First-principles data

monoclinic Ge2W in C2/m was studied in DFT-r2SCAN, where its density equals 10.73 g/cm³, its cohesive energy equals 5.00 eV/atom and its states at Fermi level equals 0.42 per eV per atom. In the lab, Ge2W (MoSi2 type, I4/mmm) shows a density of 12.1 g/cm³ (X-ray density, Ge-rich limit of homogeneity range, X-ray powder diffraction).

Within DFT-r2SCAN, CsMg2(BF4)5 in C2/m is found to have a density of 2.83 g/cm³, an energy above competing phases of 6 meV/atom and a cohesive energy of 5.16 eV/atom.

Within DFT-r2SCAN, trigonal CuIr16O48Sr7 in P31m is found to have a density of 7.46 g/cm³, an energy above competing phases of 41 meV/atom and a cohesive energy of 5.01 eV/atom.

rhombohedral Mg13Sb9 in R-3m was studied in r2SCAN+rVV10, where its density equals 3.24 g/cm³, its energy above competing phases equals 109 meV/atom and its cohesive energy equals 2.59 eV/atom.

Within r2SCAN+U+rVV10, tetragonal F4Ti in I41/a is found to have a density of 3.27 g/cm³ and an energy above competing phases of 6 meV/atom. Experimentally, F4Ti (Pnma) has a density of 2.798 g/cm³ (293.7 K).

tetragonal Bi15Te17Y16 in P-42m was studied in r2SCAN+rVV10, where its density equals 7.89 g/cm³, its energy above competing phases equals 9 meV/atom, its cohesive energy equals 4.35 eV/atom and its states at Fermi level equals 0.14 per eV per atom.

LiMgGa3SiTe2Se6 in P1 was studied in r2SCAN+rVV10, where its density equals 4.54 g/cm³, its energy above competing phases equals 33 meV/atom and its cohesive energy equals 3.52 eV/atom.

rhombohedral N4Si2W in R3m was studied in r2SCAN+rVV10, where its density equals 6.81 g/cm³, its energy above competing phases equals 29 meV/atom and its cohesive energy equals 6.46 eV/atom.